First-principles data

r²SCAN predicts that a (100)-oriented rock-salt AsIn surface (space group Fm3̄m) (AsIn termination above AsIn) has a work function of 4.70 eV. As measured, AsIn (zincblende, F-43m) has a work function of 4.55 eV.
r²SCAN predicts that the (210) surface of Si7C (space group P-43m) (ending in half a plane of Si over Si and SiC) has a work function of 4.64 eV.